Calculations on TaNiCo3Cu (R3m) with r²SCAN yield a volume of 12.0 Å³/atom.